With r2SCAN+rVV10 with PBEsol's Born charges and ε∞, we obtain for LaScO3 crystallized in a perovskite lattice ((111) epilayer, in-plane strain -2%, space group P21/c, pseudocubic a ≤ b ≤ c, monodomain, strain clamped, T = 0 K) (remark: not checked against measurements) an effective dielectric constant perpendicular to the film plane over a ±1 MV/cm field range of 28.0, an induced out-of-plane polarisation at a field of 1 MV/cm of 2.39 μC/cm2 and an out-of-plane Wst at 1 MV/cm of 1.18 J/cm³.
With PBEsol on r2SCAN geometries, we obtain for vacancy-assisted tantalum migration in titanium silicide (Ti5Si3) [P6_3/mcm, #193] (Ti-site substitutional–vacancy pair, vacancy also on the Ti site) (remark: not checked against measurements; activation energies built on it missed their lab check) a diffusion barrier along [001] of 3.11 eV, an upper bound on the 3D migration barrier of 3.86 eV and an energy of the highest solute–vacancy exchange transition state above the lowest-energy solute–vacancy pair of 2.10 eV.
With harmonic transition-state theory on r2SCAN+rVV10//rev-vdW-DF2, we obtain for the NH3 + F → NH2 + HF reaction with all species adsorbed on Ru(0001) (remark: the same calculation in rev-vdW-DF2 missed its lab check on barriers) a log10 of the backward rate constant in site⁻¹ s⁻¹ at 300 °C and unit coverages of 10.6.
Calculations on Si–Si scission by HF2⁻(aq) at SiF-Si in the Si(100) cluster model (dimer backbond, H-terminated Si9 cage) (3 additional explicit water molecules, 1 M etchant, associative mechanism) with LC-ωPBE-D3(BJ)/SMD//B3LYP-D4 (remark: this method missed its lab check; in ωB97M-V/SMD it lies below a neighboring minimum, so is no barrier from that side) yield a Gibbs free energy of the fourth transition state (2 H transfers) relative to the separated reactants at 25 °C of 71.8 kJ mol⁻¹.
With HSE, we obtain for a stack of monoclinic ZrO2(010) between TiN(001) electrodes (remark: one small model of the interface) a Bader electrons gained by the electrode per unit interface area of -0.94 per nm².
With PBEsol on r2SCAN geometries, we obtain for vacancy-assisted ruthenium migration in cobalt silicide (CoSi2) [Fm-3m, #225] (Co-site substitutional–vacancy pair, vacancy also on the Co site) (remark: the same calculation in r2SCAN missed its lab check; an upper bound) an activation energy of diffusion at a fixed vacancy concentration of 2.11 eV.
With optB88-vdW//r2SCAN+rVV10, we obtain for the reaction [C5H7O2]* + Mo(NtBu)2(NMe2)2 → NMe2* + [C5H7O2]Mo(NtBu)2(NMe2) (Mo(NtBu)2(NMe2)2 = bis(tert-butylimido)bis(dimethylamido)molybdenum) at a full inhibitor layer of acetylacetone (enol) (bound by Hacac + OH* → C5H7O2* + H2O; 3.6 per nm²) on amorphous Al2O3 with 7.2 OH per 100 Å² of surface (A = 1.11 nm² per cell) (remark: not checked against measurements; a lower path may exist; crowded by its periodic images; from a constrained structure, not a true saddle; one patch of a glass that a learned potential made; the slab has a lower form) an activation barrier from the adsorbed state of 6.28 eV.
Calculations on the gas-phase dissociative ionization e⁻ + aniline → Ph + NH2⁺ + 2 e⁻ with B2GP-PLYP-D3(BJ)//ωB97X-D3(BJ) (remark: this method's mean absolute error is over its lab check's limit) yield a minimum energy thermochemically required for the reaction at 0 K of 15.49 eV.